Calculated properties

When the reaction O-[C3H9Si]* + Hf(OtBu)4 → O-Hf(OtBu)3* + [C3H9Si]OtBu (Hf(OtBu)4 = tetrakis(tert-butoxo)hafnium) at a full inhibitor layer of (dimethylamino)trimethylsilane (bound by SiMe3(NMe2) + H* → SiC3H9* + C2H7N; 2.8 per nm²) on amorphous SiO2 with 4.1 OH per nm² (1.45 nm² cell, gas at 10 Pa) is calculated with transition-state theory on optB88-vdW//r2SCAN+rVV10 (remark: not checked against measurements; one patch of a glass that a learned potential made; the slab has a lower form; with estimated vibrations), the log10(k/s⁻¹) from the adsorbed state at 250 °C is -18.8. We ran transition-state theory on optB88-vdW//r2SCAN+rVV10 on the reaction N-H* + Hf(NEtMe)4 → N-Hf(NEtMe)3* + HNEtMe (Hf(NEtMe)4 = tetrakis(ethylmethylamido)hafnium) at a full inhibitor layer of acetylacetone (enol) (bound by Hacac + NH2* → C5H7O2* + NH3; 3.4 per nm²) on amorphous Si3N4 with 4.3 NH2 and 4.3 NH per nm² (1.16 nm² cell, gas at 10 Pa) (remark: not checked against measurements; from a constrained structure, not a true saddle; its edge-sharing tetrahedra may be unusually reactive; one patch of a glass that a learned potential made; the slab has a lower form; with estimated vibrations) and found that its log10(k/s⁻¹) from the adsorbed state at 250 °C is -62.2.